Crystal	Case	Theory	Remark	Result
gaseous CaCl2	name: calcium dichloride	binary-encounter-Bethe (BEB) theory on G0W0 levels//ωB97X-D3(BJ)	not checked against measurements	total electron-impact ionization cross section at 12 eV 0.497 Å²; total electron-impact ionization cross section at 15 eV 2.62 Å²; total electron-impact ionization cross section at 20 eV 5.43 Å²; total electron-impact ionization cross section at 30 eV 8.66 Å²; total electron-impact ionization cross section at 50 eV 10.7 Å²; total electron-impact ionization cross section at 70 eV 10.7 Å²
gaseous SiO	name: silicon monoxide	binary-encounter-Bethe (BEB) theory on G0W0 levels//ωB97X-D3(BJ)	not checked against measurements	total electron-impact ionization cross section at 12 eV 0.0339 Å²; total electron-impact ionization cross section at 15 eV 0.670 Å²; total electron-impact ionization cross section at 20 eV 1.83 Å²; total electron-impact ionization cross section at 30 eV 3.30 Å²; total electron-impact ionization cross section at 50 eV 4.48 Å²; total electron-impact ionization cross section at 70 eV 4.74 Å²
gaseous OEt	name: ethoxyl radical	binary-encounter-Bethe (BEB) theory on G0W0 levels//ωB97X-D3(BJ)	not checked against measurements; a structure keeps a stray imaginary mode	total electron-impact ionization cross section at 12 eV 0.0738 Å²; total electron-impact ionization cross section at 15 eV 0.504 Å²; total electron-impact ionization cross section at 20 eV 1.97 Å²; total electron-impact ionization cross section at 30 eV 4.39 Å²; total electron-impact ionization cross section at 50 eV 6.59 Å²; total electron-impact ionization cross section at 70 eV 7.20 Å²
gaseous COBr2	name: carbonyl bromide	binary-encounter-Bethe (BEB) theory on G0W0 levels//ωB97X-D3(BJ)	not checked against measurements	total electron-impact ionization cross section at 12 eV 0.211 Å²; total electron-impact ionization cross section at 15 eV 1.75 Å²; total electron-impact ionization cross section at 20 eV 4.24 Å²; total electron-impact ionization cross section at 30 eV 7.70 Å²; total electron-impact ionization cross section at 50 eV 10.5 Å²; total electron-impact ionization cross section at 70 eV 11.0 Å²
gaseous WO2Cl	name: chlorodioxotungsten	binary-encounter-Bethe (BEB) theory on G0W0 levels//ωB97X-D3(BJ)	not checked against measurements	total electron-impact ionization cross section at 12 eV 0.125 Å²; total electron-impact ionization cross section at 15 eV 1.03 Å²; total electron-impact ionization cross section at 20 eV 3.48 Å²; total electron-impact ionization cross section at 30 eV 6.77 Å²; total electron-impact ionization cross section at 50 eV 9.68 Å²; total electron-impact ionization cross section at 70 eV 10.5 Å²
gaseous RuHF2	name: difluorohydridoruthenium	binary-encounter-Bethe (BEB) theory on G0W0 levels//ωB97X-D3(BJ)	not checked against measurements	total electron-impact ionization cross section at 12 eV 0.106 Å²; total electron-impact ionization cross section at 15 eV 0.668 Å²; total electron-impact ionization cross section at 20 eV 2.33 Å²; total electron-impact ionization cross section at 30 eV 4.79 Å²; total electron-impact ionization cross section at 50 eV 7.04 Å²; total electron-impact ionization cross section at 70 eV 7.86 Å²
gaseous MoF3Cl2	name: dichlorotrifluoromolybdenum	binary-encounter-Bethe (BEB) theory on G0W0 levels//ωB97X-D3(BJ)	not checked against measurements	total electron-impact ionization cross section at 12 eV 0.0911 Å²; total electron-impact ionization cross section at 15 eV 1.06 Å²; total electron-impact ionization cross section at 20 eV 3.81 Å²; total electron-impact ionization cross section at 30 eV 8.26 Å²; total electron-impact ionization cross section at 50 eV 12.4 Å²; total electron-impact ionization cross section at 70 eV 13.7 Å²
gaseous GaClBr2	name: dibromochlorogallium	binary-encounter-Bethe (BEB) theory on G0W0 levels//ωB97X-D3(BJ)	not checked against measurements	total electron-impact ionization cross section at 12 eV 0.270 Å²; total electron-impact ionization cross section at 15 eV 2.47 Å²; total electron-impact ionization cross section at 20 eV 6.10 Å²; total electron-impact ionization cross section at 30 eV 10.4 Å²; total electron-impact ionization cross section at 50 eV 13.5 Å²; total electron-impact ionization cross section at 70 eV 13.9 Å²
gaseous InMeF2	name: difluoro(methyl)indium	binary-encounter-Bethe (BEB) theory on G0W0 levels//ωB97X-D3(BJ)	not checked against measurements	total electron-impact ionization cross section at 12 eV 0.0124 Å²; total electron-impact ionization cross section at 15 eV 0.463 Å²; total electron-impact ionization cross section at 20 eV 2.23 Å²; total electron-impact ionization cross section at 30 eV 5.03 Å²; total electron-impact ionization cross section at 50 eV 8.01 Å²; total electron-impact ionization cross section at 70 eV 9.09 Å²
gaseous n-C6H14	name: hexane	binary-encounter-Bethe (BEB) theory on G0W0 levels//ωB97X-D3(BJ)	not checked against measurements	total electron-impact ionization cross section at 12 eV 0.104 Å²; total electron-impact ionization cross section at 15 eV 1.84 Å²; total electron-impact ionization cross section at 20 eV 5.96 Å²; total electron-impact ionization cross section at 30 eV 12.1 Å²; total electron-impact ionization cross section at 50 eV 16.9 Å²; total electron-impact ionization cross section at 70 eV 17.9 Å²
gaseous i-C4H10	name: isobutane	binary-encounter-Bethe (BEB) theory on G0W0 levels//ωB97X-D3(BJ)	not checked against measurements	total electron-impact ionization cross section at 12 eV 0.0289 Å²; total electron-impact ionization cross section at 15 eV 1.11 Å²; total electron-impact ionization cross section at 20 eV 3.93 Å²; total electron-impact ionization cross section at 30 eV 8.10 Å²; total electron-impact ionization cross section at 50 eV 11.4 Å²; total electron-impact ionization cross section at 70 eV 12.1 Å²
gaseous GaCl2(hfac)	name: dichloro(hexafluoroacetylacetonato)gallium	binary-encounter-Bethe (BEB) theory on Hartree-Fock orbitals with an ωB97M-V threshold	not checked against measurements	total electron-impact ionization cross section at 12 eV 0.121 Å²; total electron-impact ionization cross section at 15 eV 1.25 Å²; total electron-impact ionization cross section at 20 eV 4.24 Å²; total electron-impact ionization cross section at 30 eV 10.8 Å²; total electron-impact ionization cross section at 50 eV 18.2 Å²; total electron-impact ionization cross section at 70 eV 21.0 Å²
gaseous NbCl4(NHtBu)	name: (tert-butylamido)tetrachloroniobium	binary-encounter-Bethe (BEB) theory on G0W0 levels//ωB97X-D3(BJ)	not checked against measurements	total electron-impact ionization cross section at 12 eV 0.743 Å²; total electron-impact ionization cross section at 15 eV 4.50 Å²; total electron-impact ionization cross section at 20 eV 12.2 Å²; total electron-impact ionization cross section at 30 eV 22.6 Å²; total electron-impact ionization cross section at 50 eV 30.7 Å²; total electron-impact ionization cross section at 70 eV 32.2 Å²
gaseous HOCl	name: hypochlorous acid	binary-encounter-Bethe (BEB) theory on G0W0 levels//ωB97X-D3(BJ)	not checked against measurements	total electron-impact ionization cross section at 12 eV 0.0603 Å²; total electron-impact ionization cross section at 15 eV 0.537 Å²; total electron-impact ionization cross section at 20 eV 1.63 Å²; total electron-impact ionization cross section at 30 eV 3.31 Å²; total electron-impact ionization cross section at 50 eV 4.84 Å²; total electron-impact ionization cross section at 70 eV 5.27 Å²
gaseous Mg(NCO)2	name: bis(isocyanato)magnesium	binary-encounter-Bethe (BEB) theory on G0W0 levels//ωB97X-D3(BJ)	not checked against measurements	total electron-impact ionization cross section at 12 eV 0.296 Å²; total electron-impact ionization cross section at 15 eV 1.24 Å²; total electron-impact ionization cross section at 20 eV 3.57 Å²; total electron-impact ionization cross section at 30 eV 7.19 Å²; total electron-impact ionization cross section at 50 eV 10.5 Å²; total electron-impact ionization cross section at 70 eV 11.6 Å²
gaseous Y(vinyl)Cl2	name: dichloro(vinyl)yttrium	binary-encounter-Bethe (BEB) theory on G0W0 levels//ωB97X-D3(BJ)	not checked against measurements	total electron-impact ionization cross section at 12 eV 0.559 Å²; total electron-impact ionization cross section at 15 eV 3.19 Å²; total electron-impact ionization cross section at 20 eV 7.15 Å²; total electron-impact ionization cross section at 30 eV 12.2 Å²; total electron-impact ionization cross section at 50 eV 16.0 Å²; total electron-impact ionization cross section at 70 eV 16.6 Å²
gaseous GeOBr2	name: dibromooxogermanium	binary-encounter-Bethe (BEB) theory on G0W0 levels//ωB97X-D3(BJ)	not checked against measurements	total electron-impact ionization cross section at 12 eV 0.204 Å²; total electron-impact ionization cross section at 15 eV 2.01 Å²; total electron-impact ionization cross section at 20 eV 5.14 Å²; total electron-impact ionization cross section at 30 eV 9.10 Å²; total electron-impact ionization cross section at 50 eV 12.1 Å²; total electron-impact ionization cross section at 70 eV 12.5 Å²
gaseous Al(vinyl)3	name: trivinylaluminium	binary-encounter-Bethe (BEB) theory on Hartree-Fock orbitals with an ωB97M-V threshold	not checked against measurements	total electron-impact ionization cross section at 12 eV 1.43 Å²; total electron-impact ionization cross section at 15 eV 3.65 Å²
gaseous (CH2SiH2)2	name: 1,3-disilacyclobutane	binary-encounter-Bethe (BEB) theory on G0W0 levels//ωB97X-D3(BJ)	not checked against measurements	total electron-impact ionization cross section at 12 eV 0.527 Å²; total electron-impact ionization cross section at 15 eV 2.40 Å²; total electron-impact ionization cross section at 20 eV 5.98 Å²; total electron-impact ionization cross section at 30 eV 10.7 Å²; total electron-impact ionization cross section at 50 eV 13.9 Å²; total electron-impact ionization cross section at 70 eV 14.1 Å²
gaseous MoO2Cl2(SMe2)	name: dichloro(dimethyl sulfide)dioxomolybdenum	binary-encounter-Bethe (BEB) theory on G0W0 levels//ωB97X-D3(BJ)	not checked against measurements	total electron-impact ionization cross section at 12 eV 0.538 Å²; total electron-impact ionization cross section at 15 eV 3.07 Å²; total electron-impact ionization cross section at 20 eV 8.54 Å²; total electron-impact ionization cross section at 30 eV 16.2 Å²; total electron-impact ionization cross section at 50 eV 22.6 Å²; total electron-impact ionization cross section at 70 eV 24.0 Å²
gaseous SiH3(nPr)	name: propylsilane	binary-encounter-Bethe (BEB) theory on G0W0 levels//ωB97X-D3(BJ)	not checked against measurements	total electron-impact ionization cross section at 12 eV 0.109 Å²; total electron-impact ionization cross section at 15 eV 1.61 Å²; total electron-impact ionization cross section at 20 eV 4.87 Å²; total electron-impact ionization cross section at 30 eV 9.52 Å²; total electron-impact ionization cross section at 50 eV 12.9 Å²; total electron-impact ionization cross section at 70 eV 13.4 Å²
gaseous SeF3	name: selenium trifluoride	binary-encounter-Bethe (BEB) theory on G0W0 levels//ωB97X-D3(BJ)	not checked against measurements	total electron-impact ionization cross section at 12 eV 0.0254 Å²; total electron-impact ionization cross section at 15 eV 0.215 Å²; total electron-impact ionization cross section at 20 eV 1.28 Å²; total electron-impact ionization cross section at 30 eV 3.42 Å²; total electron-impact ionization cross section at 50 eV 5.71 Å²; total electron-impact ionization cross section at 70 eV 6.62 Å²
gaseous MnO2	name: manganese dioxide	binary-encounter-Bethe (BEB) theory on Hartree-Fock orbitals with an ωB97M-V threshold	not checked against measurements; its ionization threshold is unsure	total electron-impact ionization cross section at 12 eV 0.179 Å²; total electron-impact ionization cross section at 15 eV 0.590 Å²; total electron-impact ionization cross section at 20 eV 1.51 Å²; total electron-impact ionization cross section at 30 eV 3.13 Å²
gaseous ZnMe(O2CH)	name: (formato)(methyl)zinc	binary-encounter-Bethe (BEB) theory on G0W0 levels//ωB97X-D3(BJ)	not checked against measurements	total electron-impact ionization cross section at 12 eV 0.202 Å²; total electron-impact ionization cross section at 15 eV 1.06 Å²; total electron-impact ionization cross section at 20 eV 3.07 Å²; total electron-impact ionization cross section at 30 eV 6.35 Å²; total electron-impact ionization cross section at 50 eV 9.51 Å²; total electron-impact ionization cross section at 70 eV 10.6 Å²
gaseous CrOCl4	name: tetrachlorooxochromium	binary-encounter-Bethe (BEB) theory on G0W0 levels//ωB97X-D3(BJ)	not checked against measurements; spin-contaminated	total electron-impact ionization cross section at 12 eV 0.203 Å²; total electron-impact ionization cross section at 15 eV 2.16 Å²; total electron-impact ionization cross section at 20 eV 6.41 Å²; total electron-impact ionization cross section at 30 eV 12.1 Å²; total electron-impact ionization cross section at 50 eV 16.9 Å²; total electron-impact ionization cross section at 70 eV 18.0 Å²
gaseous GeEtCl3	name: trichloro(ethyl)germane	binary-encounter-Bethe (BEB) theory on G0W0 levels//ωB97X-D3(BJ)	not checked against measurements	total electron-impact ionization cross section at 12 eV 0.114 Å²; total electron-impact ionization cross section at 15 eV 2.24 Å²; total electron-impact ionization cross section at 20 eV 6.86 Å²; total electron-impact ionization cross section at 30 eV 13.2 Å²; total electron-impact ionization cross section at 50 eV 18.2 Å²; total electron-impact ionization cross section at 70 eV 18.9 Å²
gaseous CoOCl2	name: dichlorooxocobalt	binary-encounter-Bethe (BEB) theory on Hartree-Fock orbitals with an ωB97M-V threshold	not checked against measurements; Hartree-Fock's electronic state differs from DFT's, so it's rougher	total electron-impact ionization cross section at 12 eV 0.0198 Å²
gaseous C2F5Br	name: bromopentafluoroethane	binary-encounter-Bethe (BEB) theory on G0W0 levels//ωB97X-D3(BJ)	not checked against measurements	total electron-impact ionization cross section at 12 eV 0.0170 Å²; total electron-impact ionization cross section at 15 eV 0.695 Å²; total electron-impact ionization cross section at 20 eV 2.38 Å²; total electron-impact ionization cross section at 30 eV 6.06 Å²; total electron-impact ionization cross section at 50 eV 10.0 Å²; total electron-impact ionization cross section at 70 eV 11.6 Å²
gaseous 1,3-C4F6	name: hexafluoro-1,3-butadiene	binary-encounter-Bethe (BEB) theory on G0W0 levels//ωB97X-D3(BJ)	not checked against measurements	total electron-impact ionization cross section at 12 eV 0.194 Å²; total electron-impact ionization cross section at 15 eV 0.648 Å²; total electron-impact ionization cross section at 20 eV 2.06 Å²; total electron-impact ionization cross section at 30 eV 5.93 Å²; total electron-impact ionization cross section at 50 eV 10.4 Å²; total electron-impact ionization cross section at 70 eV 12.3 Å²